Calculated properties

According to r²SCAN, RbLiCuAs (P21/m) (+3% biaxial strain in the (001) plane) has a hole effective mass (harmonic mean over directions) of 0.817 m0, a strain energy of 6.457 meV atom⁻¹ and an average in-plane stress (tensile positive) of 1.371 GPa.
According to HSE, Cd5Hg2STe6 (Cm) (-1.2% biaxial strain in the (001) plane) has a theoretical smallest valence-to-conduction band gap at the same k-point of 0.976 eV, a strain energy of 1.197 meV atom⁻¹ and an average in-plane stress (tensile positive) of -0.668 GPa.